Calculated properties

Ba2Pd in Pnnm, no. 58; r²SCAN; hyperbolic bandwidth 0.00 eV; absorptive part ε_2 of the interband dielectric function averaged from 800 to 2500 nm 25
ordered HfAsTe0.5S0.5 in Imm2, no. 44; r²SCAN; reflectance at 450 nm 41 %; reflectance at 550 nm 41 %; reflectance at 633 nm 42 %; reflectance at 650 nm 42 %